Computed values

We ran DFT-PBEsol on Co4 Ni1 Pd1 in P2/m and found that its enthalpy of formation is 0.0 eV atom⁻¹.